formula & symmetry & case & functional & result \\
\hline
Fe3Co2Pt7Ni2 & #123 & Al_Pt defect (next to 8 Co and 4 Pt), 14.3% Al-doped & PBEsol+DMFT & largest long-lived d-shell local moment in the paramagnetic state 2.601 μB; maximum instantaneous local moment of a d shell 2.833 μB \\
Cs3H2F(001) slab & #71 & 13.0 Å slab & HSE06 & E_surf 0.20 J m-2 \\